Computed values

compound, system, theory, remark, "log10(k_f/s⁻¹) at 200 °C, per site at unit coverages", "log10(k_f/s⁻¹) at 300 °C, per site at unit coverages", "log10(k_f/s⁻¹) at 400 °C, per site at unit coverages"
step Mo(C6H6)(CO)3* + O* → Mo(C6H6)(CO)2* + CO2* on Mo(110) with a preadsorbed O coverage of 9.1 nm⁻², in-plane cell area 1.75 nm², harmonic transition-state theory on optB88-vdW//rev-vdW-DF2, "the same calculation in rev-vdW-DF2 missed its lab check on clean surfaces' barriers; the barrier may be far too high, as the path may not begin at the reactant's lowest pose; may be too fast, as any rise to the separated fragments isn't counted", -34.4, -26.1, -20.3